{"formula": "OH-terminated α-cristobalite SiO₂(101) bearing 4.9 single Si–OH groups per square nanometer", "case": "C atom (in C12H34N4Zr; bonded to 3 H and N; C-N 1.45 Å) of reacted Zr(NEtMe)4 (turned into C12H34N4Zr (with H2 from the slab, on O)), adsorbed at an areal density of 0.61/nm²", "xc": "PBEsol ΔSCF on r2SCAN+rVV10 geometries", "remark": "its lab check passed, but had no case like this; other products may be lower", "carbon 1s ionisation energy referred to the adsorbate-free surface's vacuum level after calibration against a single measured line [eV]": 291.91}
{"formula": "bare Mo(110)", "case": "C atom (in C4H10Al; bonded to 2 H, C and Al) of reacted AlEt3 (split into C4H10Al (on Mo) and C2H5 (on Mo)), coverage 0.89 per nm²", "xc": "RPBE ΔSCF on r2SCAN+rVV10 geometries", "remark": "its lab check passed, but had no case like this; other products may be lower", "C 1s BE (vs. EF, one-point calibration to experiment) [eV]": 283.64}
{"formula": "Ru(0001), with a quarter layer of O in hcp hollows (2×2)", "case": "C atom (in C14H17Ru; bonded to H, 2 C and Ru, and to Ru of the surface) of the adsorbed product of the step Ru(EtCp)2 → C14H17Ru* + H* (Ru(EtCp)2 dissociates at a C-H bond of an ethyl's CH3), coverage 0.99 per nm²", "xc": "RPBE ΔSCF on r2SCAN+rVV10 geometries", "remark": "its lab check passed, but had no case like this; the product may have lower forms", "C 1s BE (vs. EF, one-point calibration to experiment) [eV]": 284.47}
{"formula": "bare m-HfO₂(1̄11) surface", "case": "C atom (bonded to 3 H and In; C-In 2.16 Å) of intact adsorbed InMe3, adsorbed at an areal density of 0.76/nm²", "xc": "PBEsol ΔSCF on r2SCAN+rVV10 geometries", "remark": "its lab check passed, but had no case like this", "carbon 1s ionisation energy referred to the adsorbate-free surface's vacuum level after calibration against a single measured line [eV]": 288.70}